DFT results

Crystal	Space group	Case	Functional	Remark	Result
MoTaS4	Pmmn	free-standing 2D crystal, 1 monolayer	GGA-PBE	-	average DOS within approximately ±0.2 eV of the Fermi level 0.442 states/eV per atom
CaLi2	Fd-3m	neutral hydrogen in an interstitial position, 24-atom supercell, Li-rich conditions	r²SCAN+D3(BJ)	doubtful: it includes the strain energy of another functional's geometry	energy of formation -0.63 eV
galena (lead sulfide)	Fm-3m	(001)-oriented surface, 11.8 Å thick layer	vdW-DF-C09	doubtful: it includes the strain energy of another functional's geometry	γ_surf 0.46 J/m^2
Ga3InTeSe3	P3m1	bismuth atom occupying a tellurium lattice site, sublattice concentration 1/4	PBE+D3(BJ)	-	unit-cell parameter a 3.861 Å; c 16.58 Å; mean dopant–neighbour distance over the 3 closest atoms 2.936 Å; ΔV/V (per-atom volumes) -0.992 %